Crystal; Case; Method; Oxygen–iridium–oxygen angle [degrees]
gaseous Ir(hfac)(C2H4)⁻; doublet, anion of: (ethylene)(hexafluoroacetylacetonato)iridium; ωB97X-D3(BJ); 87